DFT results

Calculations on RP Ba3Zr2O7 (at equilibrium lattice parameters) with DFT (LDA) (remark: not checked against measurements) yield an energy relative to 2 perovskite BaZrO3 + 1 rock-salt BaO of -188.8 meV per formula unit.